[DFT-r2SCAN] Zn3Ga4Ge6N14 (#143): heat of formation = -0.35 eV per atom
[r2SCAN+rVV10] Ta14W6AsS39 (Pm): magnetic moment per atom = 0.00 Bohr magnetons per atom
[DFT-r2SCAN] CuMn2CrO6 (#12): maximum local magnetic moment = 2.53 μ_B, magnetic polarization J = 0.00 T, ferromagnetic stabilization energy relative to the lowest competing magnetic order = -10 meV per magnetic atom
[DFT-HSE06] thortveitite-type calcium pyroarsenate: theoretical energy gap = 5.71 eV
[DFT-PBEsol] MgPt3In5Te (#42): magnetic moment per atom = 0.00 Bohr magnetons per atom
[DFT-r2SCAN] Ni2Pd3 (#15), (13-1) slab: surface energy γ = 1.72 J m-2
[DFT-r2SCAN] NiPt3 (P63/mmc) (remark: the magnetic order is undecided): maximum local magnetic moment = 1.18 μ_B, magnetic polarization J = 0.36 T, Fermi-level spin polarization magnitude = 15 %, ferromagnetic stabilization energy relative to the lowest competing magnetic order = 5 meV per magnetic atom
[DFT-r2SCAN] Zn7Ge(SH)8Cl8 (P1), (011) surface: surface energy γ = 0.20 J m-2
[DFT-r2SCAN] La4IrCu2Si3HI (P3m1): magnetic moment per atom = 0.00 Bohr magnetons per atom
[DFT-r2SCAN] NaBC (#194): mass per unit volume = 2.68 g cm⁻³, decomposition energy (negative if stable) = 24 meV/atom, cohesive energy (E_coh) = 5.08 eV per atom
[r2SCAN+rVV10] ZnAlPSe (#160): magnetic moment per atom = 0.00 Bohr magnetons per atom
[DFT-r2SCAN] CoCu2In3 (#65): theoretical energy gap = 0.00 eV
[BEEF-vdW] Pt5Cd3 (#123): volume per atom = 17.4 Å3/atom
[HSEsol] Mg8Mo16O55Te (P1): theoretical energy gap = 2.67 eV
[DFT-r2SCAN] La2ZnO4 (#138): magnetic moment per atom = 0.00 Bohr magnetons per atom
[DFT-PBEsol] TiWRe2 (#225), (331) slab: surface energy γ = 3.69 J m-2